First-principles data

At the r²SCAN+rVV10//rev-vdW-DF2 level, the reaction Al(CH3)Cl* → Al(CH3)* + Cl* on Al-terminated D023-ZrAl3(110) (remark: this method puts whole depositions too far uphill) shows a ΔE_rxn (species adsorbed separately) of -0.11 eV.
At the RPBE//rev-vdW-DF2 level, the reaction SiH3Cl* → SiH3* + Cl* on Si-terminated NbSi2(10-12) precovered with 7.8 CH3O per nm² (1.53 nm² cell) (remark: not checked against measurements; the surface itself rearranges; an adsorbed state may be short-lived; it may split as it lands; the layer rearranges into a higher form than its reference, and a lower one may exist) shows a ΔE_rxn (species adsorbed separately) of 1.44 eV.
At the RPBE//rev-vdW-DF2 level, the reaction Al(N(CH3)2)2(CH3)* → Al(N(CH3)2)(CH3)* + N(CH3)2* on Al-terminated Al3Ti(110) precovered with 8.6 C per nm² (1.4 nm² of surface per periodic cell) (remark: this method puts whole depositions too far uphill; the surface itself rearranges; the layer rearranges into a lower form than its reference; the layer has a lower arrangement that the search missed; may include a further rebuilding of the surface) shows a ΔE_rxn (species adsorbed separately) of -0.57 eV.
According to PBE0-D3(BJ) on r²SCAN+rVV10 geometries, the reaction Ge-Ge + HCl → Ge-Cl + H-Ge of one molecule with one Ge-Ge bond in a-GeSe (lowest identified by screening such bonds) (remark: the same calculation in r2SCAN+rVV10 missed its lab check on reaction energies; a learned potential made the glass) has a product-state energy with the free molecule plus empty glass as the zero of energy (negative = more stable) of -0.41 eV.
According to RPBE//r²SCAN+rVV10, the reaction O-Ta(NMe2)4* → O-Ta(NMe2)2(NMeCH2)* + HNMe2 (hydrogen transfer between ligands; following O-H* + Ta(NMe2)5 → O-Ta(NMe2)4* + HNMe2; the grafted Ta is bonded to one O of the surface) on α-cristobalite SiO₂(101) with a single-silanol surface concentration of 4.9 × 10¹⁴ cm⁻² (calculated in a cell of 1.63 square nanometers) (remark: not checked against measurements) has an E(separated products) − E(initial state) of 0.25 eV, a reaction energy at the most stable site found, to the separated products of -0.03 eV, an E_adsorbed products − E_reactants, before desorption of 0.66 eV and a ΔE_des (gaseous product) of -0.41 eV.
According to r²SCAN+rVV10//rev-vdW-DF2, Al(acac)(CH₃)* = Al(CH₃)* + acac* over Mo(111) (acac: acetylacetonate) (remark: this method puts whole depositions too far uphill) has a ΔE_rxn (species adsorbed separately) of 0.22 eV.
According to optB88-vdW//rev-vdW-DF2, HfHF* → HfH* + F* on Hf/N-terminated HfN(100) (remark: this method puts whole depositions too far uphill) has a ΔE_rxn (species adsorbed separately) of 0.82 eV.
At the ωB97M-V//r²SCAN+rVV10 level, the reaction Al(CH3)2* → AlCH3* + CH3* (decomposition of an adsorbed fragment; the group's CH3 moves to a surface Al atom that is bonded to its site, and its Al atom bonds to a surface As atom that is two bonds from its site) at two bonded surface atoms (Al-CH3 and As-Al(CH3)2) on otherwise unpassivated AlAs(110) surface (cell cross-section 1.36 nm² parallel to the surface) (remark: not checked against measurements; the surface rearranged as it relaxed) shows an E_rxn of 0.12 eV and a ΔE_r to the product at the lowest-energy site found of 0.01 eV.
According to optB88-vdW//rev-vdW-DF2, the reaction SiCH₃* → CH₃* + Si* on Ni-terminated δ-Ni₂Si(100) (axes b < a < c) precovered with 2.9 PF₃ per nm² (1.05 nm² of surface per periodic cell) (remark: not checked against measurements) has a ΔE_rxn (species adsorbed separately) of 0.42 eV.
According to optB88-vdW//rev-vdW-DF2, the decomposition of surface-bound SiH₃Cl to surface-bound SiH₃ and Cl on Si-terminated Mo₃Si(110) bearing an Cl precoverage of 8.9 per nm² (1.35 nm² of surface per periodic cell) (remark: not checked against measurements; the layer rearranges into a higher form than its reference, and a lower one may exist) has a ΔE_rxn (species adsorbed separately) of 1.96 eV.
At the optB88-vdW//rev-vdW-DF2 level, CHNH* → HCN* + H* on Al/Ru-terminated RuAl(110) (remark: not checked against measurements) shows a ΔE_rxn (species adsorbed separately) of -0.28 eV.
At the rev-vdW-DF2 level, the reaction CH3CH2CH* → CH3CH2C* + H* on Al-terminated Ni2Al3(10-11) (remark: not checked against measurements) shows a ΔE_rxn (species adsorbed separately) of -0.40 eV.
At the rev-vdW-DF2//r²SCAN+rVV10 level, the reaction AlCl2* → AlCl* + Cl* (decomposition of an adsorbed fragment; the group's Cl moves to a surface Si atom that is two bonds from its site, and its Al atom bonds to a surface Si atom that is bonded to its site) at the two atoms of one dimer (Si-AlCl2 and Si-Cl) on otherwise uncovered Si₀.₅Ge₀.₅(001)-2×1, commensurate with the silicon lattice at −2.0% strain (cell cross-section 2.36 nm² parallel to the surface) (remark: not checked against measurements; one random arrangement of the alloy; the surface rearranged as it relaxed) shows an E_rxn of 0.11 eV and a ΔE_r to the product at the lowest-energy site found of -0.07 eV.
At the RPBE//rev-vdW-DF2 level, the reaction Ir(cyclo[CCH2CH2CHCHCH2CH2CH])(MeCp)* → Ir(MeCp)* + cyclo[CCH2CH2CHCHCH2CH2CH]* on Ir(111) precovered with 3.7 N per nm² (1.61 nm² cell) (remark: this method puts whole depositions too far uphill; an adsorbate's ring lies on the surface, and has nearly left its metal) shows a ΔE_rxn (species adsorbed separately) of -0.82 eV.
At the optB88-vdW//rev-vdW-DF2 level, the reaction Rh(CH2CHCH2)2* + O* → Rh(CH2CHCH2)* + CH2CH(CH2)O* on Rh(100) (remark: this method puts whole depositions too far uphill) shows a ΔE_rxn (species adsorbed separately) of 0.45 eV.
According to RPBE//rev-vdW-DF2, CH₃CH₂CH₂* scission to CH₃CH₂CH* + H* on Si-terminated ZrSi₂ (021) (axis convention c < a < b) (remark: not checked against measurements) has a ΔE_rxn (species adsorbed separately) of 0.43 eV.